Computed values

PdSrGe₂Si (I4mm) / r2SCAN meta-GGA / nearest neighbours (Pd–Si): 2.41 Å / nearest neighbours (Pd–Ge): 2.53 Å / nearest neighbours (Sr–Si): 3.31 Å
GaAgSc (P6₃/mmc) / r2SCAN meta-GGA / nearest neighbours (Ag–Ga): 2.58 Å / nearest neighbours (Sc–Ag): 3.03 Å
Mn₂Na₃SbS₆ (C2/m) / r2SCAN meta-GGA / nearest neighbours (Sb–S): 2.52 Å / nearest neighbours (Mn–S): 2.60 Å / nearest neighbours (Na–S): 2.84 Å
SnV₅ (Cmmm) / r2SCAN meta-GGA / nearest neighbours (V–V): 2.53 Å / nearest neighbours (V–Sn): 2.70 Å
TiRbCs₂Cl₆ (C2/m) / r2SCAN+U+rVV10 / nearest neighbours (Ti–Cl): 2.42 Å / nearest neighbours (Rb–Cl): 3.08 Å / nearest neighbours (Cs–Cl): 3.53 Å
Ba₂LuB₂O₆Cl (P2₁/m) / r2SCAN meta-GGA / nearest neighbours (B–O): 1.35 Å / nearest neighbours (Lu–O): 2.21 Å / nearest neighbours (Ba–O): 2.63 Å / nearest neighbours (Ba–Cl): 3.16 Å
Y₂SeS (R3m) / r2SCAN meta-GGA / nearest neighbours (Y–S): 2.70 Å / nearest neighbours (Y–Se): 2.94 Å
Pb3Ga10GeO20 (C2/m) / r2SCAN meta-GGA / nearest neighbours (Ga–O): 1.83 Å / nearest neighbours (Ge–O): 1.90 Å / nearest neighbours (Pb–O): 2.35 Å
HfCeCa₂N₄ (P2/m) / r2SCAN meta-GGA / nearest neighbours (Hf–N): 2.24 Å / nearest neighbours (Ce–N): 2.37 Å / nearest neighbours (Ca–N): 2.49 Å
CsGeSbBr₆ (P312) / r2SCAN+rVV10 / nearest neighbours (Ge–Br): 2.80 Å / nearest neighbours (Sb–Br): 2.81 Å / nearest neighbours (Cs–Br): 3.56 Å
InBa₅I₄ (I4/m) / r2SCAN+rVV10 / nearest neighbours (Ba–In): 3.38 Å / nearest neighbours (Ba–I): 3.52 Å
TiAg₈Se₆ (Pmn2₁) / r2SCAN meta-GGA / nearest neighbours (Ti–Se): 2.40 Å / nearest neighbours (Ag–Se): 2.56 Å
Cu₃Y₂Si (Pmm2) / r2SCAN meta-GGA / nearest neighbours (Cu–Si): 2.35 Å / nearest neighbours (Cu–Cu): 2.44 Å / nearest neighbours (Y–Cu): 2.98 Å
chromium aluminum carbide MAX phase / r2SCAN meta-GGA / nearest neighbours (Cr–C): 1.98 Å / nearest neighbours (Cr–Al): 2.67 Å
Tc₂CoRbO₈ (P3̄) / r2SCAN+U / nearest neighbours (Tc–O): 1.72 Å / nearest neighbours (Co–O): 2.05 Å / nearest neighbours (Rb–O): 3.15 Å
SrHf3As4 (P63/mmc) / r2SCAN meta-GGA / nearest neighbours (Hf–As): 2.71 Å / nearest neighbours (Sr–As): 3.07 Å
RbTl2CuCl5 (I4/mcm) / r2SCAN+rVV10 / nearest neighbours (Cu–Cl): 2.25 Å / nearest neighbours (Tl–Cl): 3.05 Å / nearest neighbours (Rb–Cl): 3.45 Å
C₁₂H₁₂BIN₂O₃ (P1̄) / r2SCAN+rVV10 / nearest neighbours (C–C): 1.39 Å / nearest neighbours (C–I): 2.11 Å
GaZn₅Mg₆ (Cmmm) / r2SCAN meta-GGA / nearest neighbours (Mg–Zn): 2.81 Å / nearest neighbours (Mg–Ga): 2.84 Å
Sn₅IrLa (P4/mmm) / r2SCAN meta-GGA / nearest neighbours (Ir–Sn): 2.80 Å / nearest neighbours (La–Sn): 3.33 Å
C₁₄H₁₇N₃S (P1̄) / r2SCAN+rVV10 / nearest neighbours (H–N): 1.02 Å / nearest neighbours (C–H): 1.08 Å / nearest neighbours (C–N): 1.16 Å / nearest neighbours (C–C): 1.36 Å / nearest neighbours (C–S): 1.68 Å
NbTe₃O₉ (Cc) / r2SCAN meta-GGA / nearest neighbours (Nb–O): 1.79 Å / nearest neighbours (Te–O): 1.86 Å
GaSiPS (P3m1) / r2SCAN+rVV10 / nearest neighbours (Si–P): 2.28 Å / nearest neighbours (Ga–S): 2.32 Å
Zr5Ru4Cu (P4/mmm) / r2SCAN meta-GGA / nearest neighbours (Zr–Ru): 2.82 Å / nearest neighbours (Zr–Cu): 2.83 Å